Crystal, Case, Method, Remark, Result
free-standing (111) slab of polar orthorhombic (Pca21) HfO2 with 5 cation layers, "polar axis c, 1×2 cell, with 1 × (OH⁻ added on the positive face and H⁺ added on the negative face) per 90 Å² cell", r2SCAN on r2SCAN+rVV10 geometries, not checked against measurements; includes the effect of the field from its faces' net charge, "excess energy per surface area (mean of both faces, relative to the crystal and free H2O at 0 K) 1.245 J/m²; energy relative to the bulk monoclinic (P21/c) phase and free H2O at 0 K 410.9 meV per cation; energy change from the bare film (per pair of charges put on the faces, taking up H2O, negative if favorable) -2.874 eV"
free-standing (011) slab of polar orthorhombic (Pca21) ZrO2 with 3 cation layers, "polar axis c, bare, faces named by its polarization as cut", one-shot HSE06 on r2SCAN+rVV10 orbitals and geometries, "not checked against measurements; the film left that phase as it relaxed, and what it became depends on the search", "excess energy per surface area (mean of both faces, relative to the crystal) 1.299 J/m²; energy relative to the bulk monoclinic (P21/c) phase 1085.2 meV per cation"
free-standing (111) slab of polar orthorhombic (Pca21) Hf0.5Zr0.5O2 with 3 cation layers, "polar axis c, Hf and Zr in alternate planes, with 4 H2O taken up on each face per 45 Å² cell", PBEsol on r2SCAN+rVV10 geometries, not checked against measurements; includes the effect of the field from its faces' net charge, "excess energy per surface area (mean of both faces, relative to the crystal and free H2O at 0 K) -0.342 J/m²; energy relative to the bulk monoclinic (P21/c) phase and free H2O at 0 K -106.1 meV per cation"